1. a-InGaZnO4, O atom (bonded to 1 In, 1 Ga and 1 Zn at 1.82 to 2.11 Å), defect-free, quenched sample 7: LAK on r2SCAN geometries (remark: such values missed their lab check; a learned potential made the glass) NQCC C_Q for ¹⁷O 3.17 MHz
2. Nb4CoP (P4/mcc), r2SCAN structure: LAK ⟨vF⟩ 2.48 ×10⁵ m/s
3. otherwise H-covered Si(001)-2×1, reaction SiCl3* + H* → SiCl2* + HCl(g) (elimination from an adsorbed fragment; the group's Cl leaves with the other site's H, and its Si atom bonds to that site) at the two atoms of one dimer (Ge-SiCl3 and Ge-H), 2.36 nm² cell: ωB97M-V//r2SCAN+rVV10 with a CCSD(T) cluster correction (remark: not checked against measurements) energy change of reaction, final state = separated products 2.20 eV, E_rxn, adsorbed final state, no desorption 1.97 eV, energy of desorption of the gaseous product 0.23 eV
4. Al_3 on TiN(111) with the next N plane completely substituted by O, unreacted with the surface: RPBE (remark: the same calculation in r2SCAN+rVV10 missed its lab check; an idealized termination) energy of the heaped or upright form less the flat-lying form 0.21 eV
5. C (Fd-3m), Ni on C's site, net spin 1 μB at charge +1 and 2 μB at charge 0: DFT (r2SCAN) (remark: the spin is unsure; such values missed their lab check) reorganisation energy λ for q = +1, starting at the q = 0 equilibrium geometry 0.19 eV, Huang–Rhys factor for lattice relaxation after the charge-state change 0 → +1, evaluated in charge state +1 3.8, ħΩ (charge +1, +1/0 configuration coordinate) 49 meV, reorganisation energy λ for q = 0, starting at the q = +1 equilibrium geometry 0.18 eV, Huang–Rhys factor for lattice relaxation after the charge-state change +1 → 0, evaluated in charge state 0 3.7, ħΩ (charge 0, +1/0 configuration coordinate) 50 meV
6. gas-phase reaction SiCl3(NH2) → SiCl2(NH2) + Cl: ωB97M-V//PBE0-D3(BJ) bond dissociation enthalpy (BDE) at 298 K 471.0 kJ mol⁻¹, ΔG (298 K, 1 bar) 429 kJ mol⁻¹, ΔG (500 K, 1 bar) 401 kJ mol⁻¹, ΔG (700 K, 1 bar) 372 kJ mol⁻¹
7. polar orthorhombic (Pca21) ZrO2 with La on 3.12% of the cation sites and Ta on 3.12% of the cation sites, stress-free, one quasi-random Zr30LaTaO64 cell: DFT-PBEsol (remark: not checked against measurements) bulk modulus K (VRH) 201 GPa, Hill shear modulus, GH 100 GPa
8. polar orthorhombic (Pca21) ZrO2 with Te on 12.5% of the cation sites, stress-free, one quasi-random Zr28Te4O64 cell: DFT (LDA) (remark: not checked against measurements) bulk modulus K (VRH) 210 GPa, Hill shear modulus, GH 101 GPa
9. non-crystalline In–Ga–Zn oxide with [In]:[Ga]:[Zn] = 2:1:1, O atom (bonded to 2 In and 1 Ga; 2.59 Å from the defect) at an O vacancy (charge +2; the missing O was bonded to 2 In and 2 Zn; nearest metals Zn at 2.2 Å, Zn at 2.4 Å, In at 2.5 Å, In at 2.7 Å and Ga at 2.9 Å): DFT (r2SCAN) (remark: not checked against measurements; a learned potential made the glass; includes a lasting rearrangement of the glass; without the cell's charged background, about 0.2 eV higher per unit of positive charge; with the core hole its sign may differ) initial-state contribution to the O 1s binding energy shift from the average over O atoms in the defect-free film -0.34 eV, O 1s binding energy shift in the initial-state approximation, relative to the same atom without the defect 0.44 eV
10. N on Si's site with added H near the interface of pseudomorphic Si0.75Ge0.25 on Si(001), 3.7 Å into the Si from interface 1: HISS (remark: one site in one model; shallow levels aren't counted) q (E_VBM ≤ EF ≤ E_CBM, Si0.75Ge0.25) 0.00 e
11. gaseous AsH2(iPr), name: isopropylarsine: binary-encounter-Bethe (BEB) theory on Hartree-Fock orbitals with an ωB97M-V threshold (remark: not checked against measurements) peak electron-impact TICS 12.8 Å², electron energy at the peak of the ionisation cross section 68 eV
12. dimerized Si(100)-(2×1) surface saturated with one H atom per dimer atom, reaction RuO4 → RuO3* + O* (with further changes of bonds, opening one of the surface's Si-Si bonds, with one of its O inserted into a bond of the surface), 1.18 nm² cell: r2SCAN+rVV10 (remark: a structure isn't fully relaxed; an unconfirmed saddle; other bonds change too) dTS(Ru–Si) of the bond formed in the reaction 2.43 Å, dTS(O–Si) of the bond formed in the reaction 1.62 Å, dTS(Ru–O) of the bond cleaved in the reaction 2.90 Å, Si-Si distance at the transition state, for a bond that the reaction breaks 3.13 Å, lower bound on the imaginary frequency of the transition state 24 cm-1
13. near-interfacial H_i defect in an a-HfO2/a-Al2O3 stack, 1.4 Å into the amorphous Al2O3 from interface 2, bonded to 1 O at charge +1, bonded to 2 Hf at charge -1: hybrid DFT (HSE06) (remark: one site in one model; not converged with the cell's size; its depth differs with its charge; this method missed its lab check) +1/-1 trap level above the valence band edge of amorphous HfO2 3.26 eV, conduction band minimum of amorphous HfO2 minus the (+1/-1) charge transition level 2.29 eV, +1/-1 trap level above the valence band edge of amorphous Al2O3 3.07 eV, conduction band minimum of amorphous Al2O3 minus the (+1/-1) charge transition level 2.37 eV
14. Mo (Im-3m), freestanding nanowire (growth direction [111], diameter 0.47 nm), 3 atoms per repeat: RPBE on rescaled r2SCAN geometries (remark: not checked against measurements; the relaxation wasn't fully converged) formation energy per atom relative to the parent bulk crystal at 0 K 2.362 eV/atom, excess energy normalized by the nominal surface area at 0 K 2.79 J/m²
15. Ca/Ta co-substituted wurtzite GaN with cation-site fractions of 8.33% Ca and 4.17% Ta, stress-free, one quasi-random Ga42Ca4Ta2N48 cell, uniform polarization reversal through the layered hexagonal structure: DFT (r2SCAN) (remark: not checked against measurements) polarization switching barrier 382.5 meV per formula unit, reaction energy of polarization switching, E_final − E_initial, without dopant rearrangement 4.2 meV per formula unit, half of the polarisation reversal 2P_s along the c-axis 126.2 μC/cm²
16. second intermediate in the aqueous cleavage of the Si-O bond of Si(CH2SiH3)(OH)2-OSiH3 (a cluster model of a low-k film or a silane's monolayer) by HF, 3 further explicit waters, etchant at 1 mol/L, associative path; at this point: adduct: B3LYP-D4/C-PCM interatomic distance r(Si-O) for the bond to the departing group 1.974 Å, length of the new Si-F bond 1.703 Å, angle θ between the newly formed bond and the bond to the leaving group (LG) 174 degrees
17. clean wurtzite ZnO(10-10) surface, reaction Hf(NEtMe)4 → Hf(NEtMe)3* + NEtMe* (dissociative adsorption), 1.34 nm² cell: HSE06-D3(BJ)//r2SCAN+rVV10 (remark: not checked against measurements) pre-reaction adsorption energy, negative when bound -3.97 eV, reaction energy at the most stable site found, from separated reactants to product -4.34 eV
18. NbN (Fm-3m), in shear on (110) along [1-10], other stresses relaxed: DFT (r2SCAN) (remark: in r2SCAN the structure is unstable, or nearly so, even before it's strained) volume strain εV under 1.4% applied shear strain 0.0 %, volume strain εV under 3.5% applied shear strain 0.2 %, volume strain εV under 7% applied shear strain 0.8 %, volume strain εV under 10.5% applied shear strain 1.8 %, volume strain εV under 14% applied shear strain 3.1 %, volume strain εV under 17.5% applied shear strain 4.6 %
19. gas-phase reaction SnH3(NMe2) → SnH2 + HNMe2: CCSD(T)//PBE0-D3(BJ) (remark: not checked against measurements) ΔH^‡(298 K), single step 180.7 kJ mol⁻¹
20. the reaction AlH2Cl* → AlH2* + Cl* on Al/Ir-terminated IrAl(110): r2SCAN+rVV10//rev-vdW-DF2 (remark: the same calculation in rev-vdW-DF2 missed its lab check; a bond is so stretched that an adsorbate may be little more than its pieces) activation energy from the adsorbed reactant 1.00 eV
21. α-cristobalite SiO2(101) with 4.9 Q3 silanols (single Si-OH) per nm², reaction O-MoOCl3* + H2O → O-MoOCl2(OH)* + HCl (co-reactant's ligand exchange; following O-H* + MoOCl4 → O-MoOCl3* + HCl; the grafted Mo is bonded to one O of the surface), 1.63 nm² cell: transition-state theory on RPBE//r2SCAN+rVV10 (remark: r2SCAN+rVV10 missed its lab check on barriers; the products lie above the transition state) lg(r/s⁻¹) per free surface site, gas → TS, 1 Torr, 100 °C 0.6, lg(r/s⁻¹) per free surface site, gas → TS, 1 Torr, 200 °C 0.7, lg(r/s⁻¹) per free surface site, gas → TS, 1 Torr, 300 °C 0.7, lg(r/s⁻¹) per free surface site, gas → TS, 1 Torr, 400 °C 0.8, log10(k/s⁻¹) from the adsorbed state at 100 °C 6.1, log10(k/s⁻¹) from the adsorbed state at 200 °C 7.3
22. gas-phase reaction e + MoClBr2 → MoBr2 + Cl⁺ + 2e: CCSD(T)//ωB97X-D3(BJ) (remark: not checked against measurements) 0 K thermochemical threshold energy 16.80 eV
23. gas-phase fragmentation pathway [SrBr]⁺ → [Br]⁺ + Sr: ωB97M-V//ωB97X-D3(BJ) (remark: not checked against measurements) reaction energy for dissociation at 0 K 9.66 eV
24. gas-phase reaction Mo(NtBu)2(NEtMe)2 → Mo(NtBu)2(NEtMe) + NEtMe: a collision-limit estimate on r2SCAN-D4//PBE0-D3(BJ) (remark: not checked against measurements) upper bound on log10(k∞/s⁻¹) at 200 °C -11.6, upper bound on log10(k∞/s⁻¹) at 300 °C -5.8, upper bound on log10(k∞/s⁻¹) at 400 °C -1.8
25. O-doped wurtzite Al0.83Sc0.17N with O on 12.5% of anion sites and charge-compensating vacancies on 4.17% of cation sites, stress-free, one quasi-random Al38Sc8N42O6 cell: r2SCAN+rVV10 (remark: not checked against measurements) a-axis lattice parameter 3.185 Å, cell length c 4.966 Å
26. the gas-phase dissociative ionization e⁻ + RhBr → Rh + Br⁺ + 2 e⁻: ωB97M-V//ωB97X-D3(BJ) (remark: not checked against measurements; includes a large, rough spin-orbit shift; a ground state's spin is unsure; an atom's spin-orbit lowering may be too small) 0 K thermochemical threshold energy 14.91 eV
27. beta-RuP4 (P-1): rev-vdW-DF2 (remark: not checked against measurements) enthalpy of formation at 298 K from solid Ru and black phosphorus (harmonic approximation) -0.464 eV/atom
28. FeB-type TiSi (Pnma): DFT (r2SCAN) (remark: not checked against measurements) PDOS_Ti-s(EF)/ΣPDOS(EF) 1 %, Ti p contribution to the projected density of states at the Fermi level 2 %, Ti d-state weight in the summed PDOS at EF 85 %, PDOS_Si-s(EF)/ΣPDOS(EF) 1 %, Si p contribution to the projected density of states at the Fermi level 9 %, Si d-state weight in the summed PDOS at EF 3 %
29. single zirconium atom on the (0001) face of cobalt: transition-state theory on RPBE (remark: the same calculation in r2SCAN+rVV10 missed its lab check on barriers) Γ_hop per path in the easiest direction at 25 °C 1.2e+09 s⁻¹, Γ_hop per path in the easiest direction at 100 °C 5.5e+09 s⁻¹, Γ_hop per path in the easiest direction at 250 °C 3e+10 s⁻¹, Γ_hop per path in the easiest direction at 400 °C 7.6e+10 s⁻¹
30. Si–Si backbond rupture by HF2⁻ in an aqueous medium at a Si(111) site modeled as a SiF-Si corner of a Si10 cage with H termination, 3 further explicit waters, etchant at 1 mol/L, associative path: ωB97M-V/SMD//B3LYP-D4 (remark: this method missed its lab check) electronic energy of the reactant complex relative to the isolated reactants -22.4 kJ mol⁻¹, relative electronic energy of TS1 (Si–F bond forming, separated reactants = 0) -15.0 kJ mol⁻¹, electronic energy change from the separated reactants to the first intermediate (adduct) -31.3 kJ mol⁻¹, ΔE_elec of INT2 (bond broken, new group on the center) vs. separated reactants 6.0 kJ mol⁻¹, electronic energy change from the separate reactants to transition state 3 (2 hydrogen transfers) 34.4 kJ mol⁻¹, electronic energy change from the isolated reactants to the product complex -146.2 kJ mol⁻¹
31. β-phase ZrF4(100) with a single added ZrF4 unit, reaction Zr(C2H5)2* + 2 F* → ZrF2(C2H5)2(g) at the added Zr atom (originally bonded to 6 F), 1.54 nm² cell: HSE06-D3(BJ)//r2SCAN+rVV10 (remark: not checked against measurements) desorption energy (E_des) of the etch product 2.27 eV
32. CuAu-I ordered InGaAs2 (P-4m2), silicon diffusing interstitially, an ordered alloy, path: the lowest for long-range travel within one plane, charge +2: DFT (r2SCAN) (remark: a rival form or path lies close; not checked against measurements) migration energy Em at ΔV/V0 = -1.5% (hydrostatic) 0.799 eV, migration energy Em at ΔV/V0 = +1.5% (hydrostatic) 0.731 eV, migration energy at -2% biaxial strain in the (001) plane 0.955 eV, migration energy at +2% biaxial strain in the (001) plane 0.590 eV, migration energy at -1% strain under uniaxial stress along [100] of the tetragonal cell, most favorable orientation 0.753 eV, migration energy at +1% strain under uniaxial stress along [100] of the tetragonal cell, most favorable orientation 0.663 eV